Q: What does ωB97M-V/SMD//B3LYP-D4 give for aqueous-phase HO<sub>2</sub>⁻ oxidation of the Si-H bond, with SiH<sub>2</sub>(NH<sub>2</sub>)-H as a cluster model of hydrogen-rich nitride or polysilazane (extra explicit H2O: 3, etchant: 1 mol/L, reaction type: multistep oxidation) (remark: this method missed its lab check; probably too high, as this functional overestimates saddles with a long O-O bond)?
A: The electronic energy of the fourth transition state relative to the separated reactants (H-O forms, Si-H breaks and O-O breaks) is -10.9 kJ/mol.

Task: estimate the ωB97M-V/SMD//B3LYP-D4 result for the aqueous TaO(OH)<sub>2</sub>-OTaO(OH)<sub>2</sub> + HF<sub>2</sub>⁻ reaction (Ta–O cleavage, Ta<sub>2</sub>O<sub>5</sub> cluster model) (with 4 extra explicit water molecules and 1 M etchant, route where the new group first attaches to the metal) (remark: this method missed its lab check; includes the metal's uptake of water; the metal may hold too few waters; forms with a further bridge, which can be much lower, were left out).
Answer: electronic energy of TS4 (Ta–O bond cleavage) relative to the separated reactants -181.3 kJ/mol and electronic energy of the exit-channel complex relative to the separated-reactant asymptote -203.7 kJ/mol